Simulation summary

Formula  Space group  Functional  Remark  Net magnetic moment [μB/atom]
PbBi6Te10  R-3m  r2SCAN+rVV10  -  0.0
CdKRbBr₄  No. 63  r2SCAN  -  0.0
NiSnO3  R-3  r2SCAN  -  0.0
LiFe2F6  P42/mnm  r2SCAN  -  0.0
SnPdF₆  No. 87  r2SCAN  -  0.0
BaLa2Be3Si3  P-6m2  r2SCAN+rVV10  -  0.0
RhLaP  No. 109  r2SCAN  -  0.0
Sn₂RuLa₂  No. 12  r2SCAN  -  0.1
Co₂HoB₂  No. 139  PBE  4f moments left out  0.0
Fe₄LiSe₄  No. 35  r2SCAN  -  0.0
AlFe₂Mn₂B₄  No. 71  r2SCAN  -  0.8
LaUSe2  R-3m  PBE  -  0.0
PaCoGe  Pnma  r2SCAN  -  0.0
Cu₂BaF₇  No. 74  r2SCAN  -  0.0
Pt7Cu  Fm-3m  r2SCAN  -  0.0
OsBa₂O₆  No. 164  PBE  -  0.0